Calculated properties

Crystal & Space group & System & Theory & Remark & Result \\
\hline
Ge1 Sc1 & Cmcm & after r2SCAN structural relaxation, unit cell with c < a < b & r2SCAN + Boltzmann transport with a constant mean free path & not checked against measurements & [ρ(B) − ρ(0)]/ρ(0) (orbital, B ⊥ J, mean of three axes, Bλ = 100 T nm) 0.58 %; [ρ(B) − ρ(0)]/ρ(0) (orbital, B ⊥ J, mean of three axes, Bλ = 1000 T nm) 26 %; orbital Δρ/ρ (B ∥ I, three-axis average, Bℓ = 100 T nm) 0.32 %; orbital Δρ/ρ (B ∥ I, three-axis average, Bℓ = 1000 T nm) 14 % \\
AuCd-type MoIr & - & r2SCAN-optimized geometry with lattice parameters b < a < c & HSE06 + Boltzmann transport with a constant mean free path & the same calculation in r2SCAN missed its lab check & normal Hall coefficient at 295 K (low field along a, negative for n-type conduction) 1.92 ×10⁻¹⁰ m³/C; 295 K ordinary Hall coeff. (low field, B along b, − for electrons, + for holes) 1.54 ×10⁻¹⁰ m³/C; ordinary part of the weak-field Hall coefficient at 295 K for H//c (R$_H$ < 0 if electron-like) 0.715 ×10⁻¹⁰ m³/C; orientationally averaged weak-field ordinary Hall coefficient at 295 K 1.39 ×10⁻¹⁰ m³/C \\
LiCaSi2 & Pnma & r2SCAN structure, axes b < a < c & LAK + Boltzmann transport with a constant mean free path & the same calculation in r2SCAN missed its lab check; so anisotropic that a polycrystal's value can lie far from the mean & Hall carrier density at 295 K from the absolute value of the average Hall coefficient 1.11 ×10²² cm⁻³; μ$_H$(295 K) per nm of mean free path 2.01 cm2/V·s \\
AsGaIn≡As• centre near the interface of Al$_2$O$_3$ on As-terminated In$_{0.5}$Ga$_{0.5}$As(001) & - & 1.4 Å into the In0.5Ga0.5As from interface 2, the lower As-terminated (001) face of In0.5Ga0.5As against Al2O3, total charge 0, reaction: As• + H2 → As-H + H & hybrid DFT (HSE06) & one path at one site in one model; the dangling bond's spin starts on another atom; the released atom ends up bonded, not free; not checked against measurements & ΔE$_{IS}$ vs. DB⁰ + H$_2$(g) -0.01 eV; ΔE(∞), reactants and products each at infinite separation 1.56 eV \\
MoOCl$_3$/Si$_2$H$_6$ thermal ALD process for Mo on Mo(110) & - & doses: 10 Pa for 2 s then 100 Pa for 10 s, with 5 s purges & a mean-field microkinetic model on rev-vdW-DF2 (worse than guessing on published processes) & this model missed its lab check; some by-products' volatility is assumed; no growth of Mo, with solid SiO2 favoured; that may be false, as this functional puts deposition too far uphill; not yet steady & net GPC (Mo, 100 °C) 0.0087 atoms/nm² \\
amorphous WO$_3$ with an OH density of 4.1 nm⁻², as a model of native W oxide & - & reaction Ru(tmm)(CO)3 → Ru(tmm)(CO)2* + CO (Ru(tmm)(CO)3 = tricarbonyl(trimethylenemethane)ruthenium), supercell area 1.46 nm², p$_{gas}$ = 10 Pa & transition-state theory on rev-vdW-DF2//r2SCAN+rVV10 & this method missed its lab check on sticking probabilities; one patch of a glass that a learned potential made; with estimated vibrations & log10 of the forward rate constant from the adsorbed state (s⁻¹) at 250 °C -2.8 \\
surface-fluorinated α-Al$_2$O$_3$(0001), 10.2 F nm⁻² & - & ligand transfer F* + SiCl4 → Cl* + SiFCl3, which hands Cl to a top Al atom (originally bonded to 2 O and 2 F), cell area 1.37 nm² & RPBE//r2SCAN+rVV10 & r2SCAN+rVV10 missed its lab check on barriers; the starting site has a lower form & forward activation barrier starting from the adsorbed reactant 0.69 eV; TS energy relative to separated reactants 1.15 eV; E$_a$,rev (from the adsorbed products) 1.03 eV; overall activation energy with desorption included, taken as the largest climb from any state to a later one 1.15 eV \\
gas-phase reaction [CrO2Cl2]2 → 2 CrO2Cl2 & - & - & PBE0-D3(BJ) & not checked against measurements; the dimer is a loose pair & ΔH$_{diss}$(298 K) 8.3 kJ mol⁻¹; ΔS(298 K, 1 bar) for the reaction 146 J/(mol K) \\
intermediate in the aqueous cleavage of the Si-O bond of Si(OSiH3)2(CH3)-OSiH3 (a cluster model of a low-k organosilicate) by H2F3⁻ & - & 3 further explicit waters, etchant at 1 mol/L, associative path; at this point: adduct & B3LYP-D4/C-PCM & - & Si(central)–O(leaving) bond length 1.819 Å; length of the new Si-F bond 1.780 Å; angle between the newly formed bond and the leaving-group bond 174 degrees \\
As1 Ga1 & - & vacancy–N defect pair (v$_{\mathrm{As}}$–N$_{\mathrm{As}}$), global-minimum configuration found for each charge state & DD-r2SCAN & - & (1+/3+) charge transition level above the VBM 0.03 eV; d(E$_T$ − E$_V$)/dp, +3/+1 level -97 meV/GPa; d[E$_C$ − ε(+3/+1)]/dP 211 meV/GPa \\
free pair of neutral argon and xenon atoms & - & b = 0 trajectory on the lowest electronic state found, as a function of relative translational energy & scalar-relativistic PBE0 & the same calculation in r2SCAN missed its lab check on noble gases' repulsion below 80 eV & classical turning point at 1000 eV 0.601 Å; classical turning point at 3000 eV 0.4064 Å \\
bare TiN(100) & - & reaction [C4H9S]* + RuCp2 → C5H5* + [C4H9S]Ru(C5H5) (RuCp2 = bis(cyclopentadienyl)ruthenium) at a full inhibitor layer of butanethiol (bound by BuSH → C4H9S* + ½ H2; 5.6 per nm²), less one molecule per cell,, 1.78 nm² cell & r2SCAN+rVV10 & not checked against measurements; from a constrained structure, not a true saddle; the reference layer relaxed to a lower form & TS energy relative to separated reactants 4.06 eV; E$_{TS}$ − E$_{IS}$, with the adsorbed state as initial state (IS) 4.60 eV \\
a shorted capacitor of tetragonal (P4mm) PbTiO3 (001) between Pt(001) electrodes & - & 17 cation planes thick, ending in PbO, at -2% biaxial strain, fcc Pt strained to fit the film, abrupt single-domain model, at the interface that the polarization points toward & r2SCAN+rVV10 & not checked against measurements & areal density of contacts between lead in the film and platinum in the electrode 6.9 per nm²; minimum Pb(film)–Pt(electrode) interatomic distance d$_{min}$ 2.64 Å; avg. contact length, film Pb to electrode Pt 2.64 Å \\
gaseous SiCpCl & - & name: chloro(cyclopentadienyl)silicon & CCSD(T)//ωB97X-D3(BJ) & not checked against measurements & IP_vert 9.02 eV; ionization energy (adiabatic) 8.15 eV; adiabatic electron affinity (rearranged anion) 0.55 eV; VDE (rearranged anion) 1.29 eV \\
amorphous SiO$_2$ surface bearing 4.1 OH groups per nm² & - & reaction [C11H19O2]* + MoCl5 → Cl* + [C11H19O2]MoCl4* at a full inhibitor layer of 2,2,6,6-tetramethyl-3,5-heptanedione (enol) (bound by Hthd + OH* → C11H19O2* + H2O; 1.4 per nm²), less one molecule per cell,, supercell area 1.45 nm², p$_{gas}$ = 10 Pa & transition-state theory on optB88-vdW//r2SCAN+rVV10 & not checked against measurements; from a constrained structure, not a true saddle; one patch of a glass that a learned potential made; the final products' energy is unknown; the slab has a lower form; with estimated vibrations & log10 of the net turnover frequency in s⁻¹ at 250 °C, neglecting competing reactions -27.4; log10 of the net turnover frequency in s⁻¹ at 400 °C, neglecting competing reactions -21.4; log10 of the net turnover frequency in s⁻¹ at 550 °C, neglecting competing reactions -17.6 \\
the reaction Rh(C2H5)Cl2* → Rh(C2H4)Cl2* + H* on Rh(111) & - & - & RPBE//rev-vdW-DF2 & - & forward barrier E$_a$,fwd, referenced to the adsorbed reactant 0.79 eV \\
breakup of adsorbed Al(CH$_3$CH(CH$_2$)CH$_3$)Cl into surface-bound AlCl and CH$_3$CH(CH$_2$)CH$_3$ fragments on the Al/Rh-terminated (110) face of RhAl & - & - & harmonic transition-state theory on rev-vdW-DF2 & this method missed its lab check on barriers & log₁₀ of the forward rate constant k$_f$ (s⁻¹) at 200 °C 7.9; log₁₀ of the forward rate constant k$_f$ (s⁻¹) at 300 °C 8.6; log₁₀ of the forward rate constant k$_f$ (s⁻¹) at 400 °C 9.1; log₁₀(k_−1/s⁻¹), reverse step, per site with θ = 1 for each reacting adsorbate, T = 300 °C 8.8 \\
zinc blende AlN with B on 12.5% of the cation sites and Y on 12.5% of the cation sites & - & stress-free, one quasi-random Al36B6Y6N48 cell & r2SCAN+rVV10 & not checked against measurements & total energy difference with respect to the wurtzite phase 48.7 meV per formula unit \\
zinc-blende SiGe & F-43m & Cu on Si's site, an ordered alloy, charge -2, spin 1/2, about Cs symmetry, nucleus: Si with 4 Ge at 2.41 Å, 5.88 Å from the atom with the most spin, mean of 2 alike & hybrid DFT (HSE06) & the isotropic part lacks core polarization & eigenvalue of A(²⁹Si) closest to zero -23.6 MHz; intermediate-magnitude principal value of the ²⁹Si hyperfine tensor -24.6 MHz; largest-magnitude principal value of the ²⁹Si hyperfine tensor -37.8 MHz \\
polar orthorhombic ZrO$_2$ & - & interstitial Si atom (Si$_{\mathrm{i}}$) & r2SCAN with HSE06 band edges & a lower state may be missing; an unsure finite-size correction; the host's gap may be too narrow & (2+/4+) charge transition level above the VBM 3.88 eV; (2+/4+) charge transition level below the CBM 1.62 eV \\
amorphous Ga-Zn-O with Ga:Zn = 1:5 & - & O atom (bonded to 4 Zn; 3.11 Å from the defect) at an O vacancy (charge 0; the missing O was bonded to 1 Ga and 2 Zn; nearest metals Ga at 1.6 Å, Zn at 1.6 Å, Zn at 1.7 Å, Zn at 3.2 Å and Ga at 3.3 Å) & HSE06 on r2SCAN geometries & such values missed their lab check; a learned potential made the glass & C_Q (e²qQ/h) of ¹⁷O 1.70 MHz \\
amorphous InGaZnO4 of low density (5.24 g/cm³) & - & O atom (bonded to 1 In and 3 Zn at 2.05 to 2.09 Å), defect-free, quenched sample 4 & r2SCAN with semicore states & such values missed their lab check; a learned potential made the glass; the sign means little, as η is near 1 & C_Q (e²qQ/h) of ¹⁷O 2.85 MHz \\
CpTiCl3* + AlH(CH$_3$)$_2$* → CpTiCl2* + AlH(CH$_3$)$_2$Cl* on the Al-terminated γ-TiAl(110) surface & - & - & r2SCAN+rVV10//rev-vdW-DF2 & the same calculation in rev-vdW-DF2 missed its lab check; the energy of spin polarization is rev-vdW-DF2's; DFT didn't follow the whole path; the slab's lower magnetic state isn't used & E$_{act}$ vs. separately adsorbed reactants 0.39 eV \\
amorphous In-Zn-O with In:Zn = 1:1 & - & O atom (bonded to 3 In and 1 Zn; 2.97 Å from the defect) at an O vacancy (charge +2; the missing O was bonded to 3 In and 2 Zn; nearest metals In at 2.0 Å, In at 2.4 Å, Zn at 2.5 Å, Zn at 2.7 Å and In at 2.7 Å) & HSE06 on r2SCAN geometries & such values missed their lab check; a learned potential made the glass & C_Q (e²qQ/h) of ¹⁷O 2.43 MHz \\